DFT results

adsorbate-free Co (0001) facet, surface Co atom (bonded to 9 Co, and to P of the adsorbate; 0.1 Å above the adsorbate-free surface's top heavy atom) beside reacted PH3 (split into PH2 (on Co) and H (on Co)), θ = 1.19 nm⁻² | r²SCAN on r²SCAN+rVV10 geometries (remark: other products may be lower) | Co Bader charge (ground state): -0.02 e | Bader charge on Co in the core-hole state, including the charge of the hole: -0.11 e | local spin moment ms(Co) in the ground state: 1.59 μ_B | local spin magnetic moment on Co in the core-hole state: 0.37 μ_B